rhombohedral cesium germanium chloride / DFT-r2SCAN / volume 32.5 Å^3/atom